Calculated properties

## FeMnSbO6 (P42nm)
PBE+U results
cell volume per atom: 11 Å^3/atom

## AlB3N4 (#6), uniaxial strain ∥ [100]: +2%, transverse dimensions constant
GW (G₀W₀@PBEsol) results
theoretical direct band gap: 4.854 eV